When NbTa2Ge3Si3 [C2] is calculated with MACE-MPA-0 (machine-learned potential), the E_form is -0.4 eV/atom.